Calculated properties

## Au5Bi2Sb4 in P-3m1, #164
r2SCAN+D4 results
bulk modulus: 78 GPa

## TlCa15YSi7O32 in Pm, #6
PBE0 results
density: 3.39 g/cm³
energy above competing phases: 25 meV/atom

## CsBaSb in Pnma
HSE06 results
calculated band gap: 1.9 eV

## ordered In0.5Al0.5F2(001) surface in I4/mcm, #140
r²SCAN results
ionization energy: 5.9 eV